DFT results

Compound & Symmetry & experiment & Theory & ΔH$_f$ [eV per atom] \\
\hline
triclinic Fe$_3$Al$_2$Si$_3$ & P$\bar{1}$, No. 2 & - & r2SCANh & -0.15 \\
Ca3Fe12CrTi16O48 & P1 & - & r2SCAN+U & -2.71 \\
rhombohedral Y$_3$IrO$_6$ & R$\bar{3}$, No. 148 & - & HSE06 & -2.94 \\
cubic Cu$_6$MgO$_8$ & Fm$\bar{3}$m, No. 225 & - & r2SCAN & -1.00 \\
trigonal Ca$_2$Bi$_2$Se$_5$ & P$\bar{3}$m1, No. 164 & - & r2SCAN & -1.26 \\
tetragonal SrCu$_9$Si$_2$ & I4$_1$/amd, No. 141 & - & r2SCAN & -0.13 \\
orthorhombic ThRu$_2$B$_2$ & Fddd, No. 70 & - & PBEsol & -0.56 \\
Cu3GaTe4 & I-42m & - & r2SCAN+rVV10 & -0.19 \\
orthorhombic BaSr$_7$Cu$_{16}$Si$_8$Se$_{32}$ & I222, No. 23 & - & r2SCANh & -0.91 \\
orthorhombic LuFeO3 & Pnma & - & r2SCAN & -2.78 \\
DyPdIn5 & P4/mmm & - & r2SCAN & -0.52 \\
orthorhombic Mg$_2$InSbN$_4$ & Pmn2$_1$, No. 31 & - & r2SCAN & -0.45 \\
hexagonal Zr$_7$Co$_3$ & P6$_3$mc, No. 186 & - & BEEF-vdW & -0.23 \\
tetragonal MnPt$_2$Al$_4$ & P4/mmm, No. 123 & - & r2SCAN & -0.88 \\
tetragonal Sr$_3$TiO$_5$ & I4/mcm, No. 140 & - & r2SCAN & -3.21 \\
triclinic Li$_6$Co$_5$(P$_2$O$_7$)$_4$ & P$\bar{1}$, No. 2 & - & r2SCAN+U & -2.33 \\
monoclinic CaGe(PO$_4$)$_2$ & C2/c, No. 15 & - & r2SCAN & -2.52 \\
AgHg2AlTe4 & I-42m & - & r2SCAN+rVV10 & -0.28 \\
Ba2CdS3 & Pnma & - & r2SCAN+rVV10 & -1.94 \\
orthorhombic Zr$_4$N & Cmce, No. 64 & - & r2SCAN & -0.83 \\
CsCl-type ruthenium monosilicide & Pm$\bar{3}$m, No. 221 & RuSi (phase not stated): formation enthalpy -67 kJ/mol (298 K) & r2SCAN+rVV10 & -0.67 \\
K3TaTe2Se2 & Pnma & - & r2SCAN & -1.17 \\
monoclinic Sr$_7$Al$_{12}$WO$_{24}$Se$_2$ & Cm, No. 8 & - & HSEsol & -2.96 \\
monoclinic GdMo$_5$O$_8$ & P2$_1$/c, No. 14 & - & r2SCAN & -2.19 \\
trigonal Sc$_4$In$_2$O$_9$ & P$\bar{3}$c1, No. 165 & - & HSE06 & -2.99 \\
cubic Ni$_3$SiH & Pm$\bar{3}$m, No. 221 & - & r2SCAN & -0.30 \\
orthorhombic Nb$_{13}$Rh$_3$ & Amm2, No. 38 & - & r2SCAN & -0.20 \\
orthorhombic Zr$_6$ON$_2$ & Pnnm, No. 58 & - & r2SCAN & -1.55 \\
BiCuOTe & P4/nmm & - & r2SCAN & -0.60 \\
triclinic Ba$_7$MgW$_8$O$_{32}$ & P1, No. 1 & - & B3LYP & -2.85 \\
AgAu4Sn & C2/m & - & r2SCAN & -0.03 \\
orthorhombic SrRhSn$_4$ & Cmcm, No. 63 & - & r2SCAN+rVV10 & -0.51 \\